Calculated properties

compound  symmetry  system  theory  remark  result
SiGe  P21, No. 4  -3% uniaxial strain parallel to [100]  Tersoff (force field)  -  volume 19.6 Å³/atom
TiTa4Mo  C2/m, No. 12  +0.75% uniaxial strain parallel to [100]  EAM (force field)  -  volume 17.6 Å³/atom
SrLaCuGa  F-43m, No. 216  -  HSE06 hybrid DFT  -  energy of formation -0.27 eV/atom
HfTi5Mo2Ga4  C2/m, No. 12  +2.4% biaxial strain parallel to (001), zero out-of-plane strain  HSE06 hybrid DFT  -  density of states within about 0.4 eV of the Fermi level 0.361 states/eV per atom; energy relative to the unstrained cell 19.18 meV/atom; mean in-plane stress, positive in tension 7.524 GPa
MgCuAl  Imma, No. 74  -  vdW-DF2  -  lowest optical phonon at the zone centre (negative if imaginary) 75.97 cm⁻¹
Hg5S3SeTe  R3m, No. 160  -  PET-OMat-S (machine-learned potential)  -  lowest optical phonon at the zone centre (negative if imaginary) 15.79 cm⁻¹
Cs4Cd2SnSi  Amm2, No. 38  -  SCAN  -  hole mass (harmonic mean over directions) 0.693 m_e
La2Cr4SiGe3C2  I4mm, No. 107  -  r2SCAN meta-GGA  -  density of states within about 0.4 eV of the Fermi level 0.486 states/eV per atom; spin polarisation near the Fermi level 14.37 %; largest spin moment on one atom 1.853 μB
Hf2Nb2Al3  P6/mmm, No. 191  -  PET-OMat-S (machine-learned potential)  -  bulk modulus 134 GPa
RbK2InCl4  P2/m, No. 10  -  r2SCAN meta-GGA  doubtful  hole mass (harmonic mean over directions) 3.305 m_e
FeNi7  Fm-3m, No. 225  -  r2SCAN meta-GGA  -  energy of formation -0.05 eV/atom
Al5As4Sb  I-4m2, No. 119  +1% uniaxial strain parallel to [001]  HSE06 hybrid DFT  -  calculated smallest direct gap 1.851 eV
SiGeO4  P1, No. 1  -  r2SCANh  -  calculated band gap 6.13 eV
In2PbI4  C2/m, No. 12  -  DFT (PBEsol)  doubtful  lattice constant c 8.807 Å
CaNi4O8  R-3m, No. 166  (0001) biaxial strain, ε = +1%  mBEEF  -  net moment 0.15 μB/atom
YNi2P2  P-3m1  -  HSE06 hybrid DFT  -  calculated band gap 0.00 eV
Mn3Co4Ge  I4/mmm, No. 139  -  PET-OMat-S (machine-learned potential)  -  shear modulus (Hill average) 96.89 GPa; Young's modulus (Hill average) 252.6 GPa; elastic constant C11 366.4 GPa; elastic constant C12 103.1 GPa; elastic constant C13 173.3 GPa; elastic constant C33 298.5 GPa
AlLa  Pm-3m, No. 221  -  WC  -  density of states within about 0.2 eV of the Fermi level 0.456 states/eV per atom; mean Fermi velocity 4.060 10⁵ m/s
In2Al2PSb3  R3m, No. 160  -3% biaxial strain parallel to (0001), zero out-of-plane strain  DFT (PBEsol)  -  calculated band gap 0.00 eV
BaCaPtO3  C2/m  -  DFT (PBEsol)  -  bulk modulus 111 GPa
InGaS3  Cmc21, No. 36  under uniaxial strain of -3% in the [100] direction, other dimensions fixed  MACE-MPA-0+D3(BJ) (machine-learned potential)  without LO-TO splitting  top optical phonon 380 cm-1
Hf3WO8  Immm, No. 71  in the unit cell of Ir3WO8  DFT (PBEsol)  -  lowest optical phonon at the zone centre (negative if imaginary) -158.5 cm⁻¹
AlHf4N4  I4/m, No. 87  pressurized to 8 GPa  MACE-MPA-0 (machine-learned potential)  -  lowest optical phonon at the zone centre (negative if imaginary) 91.17 cm⁻¹
SrCaPt3Zn  R3m  +0.75% uniaxial strain along [1-100]  r2SCAN meta-GGA  -  volume 19.2 Å³/atom